| crystal | space group | system | functional | Debye temperature from elastic wave velocities [K] |
|---|---|---|---|---|
| Zr₂IrCo | R3̄m, rhombohedral | at the lattice parameters of Ti₂IrCo | DFT-PBEsol | 240.9 |
| CsFeF₆ | R3̄, rhombohedral | - | DFT-PBEsol | 165.5 |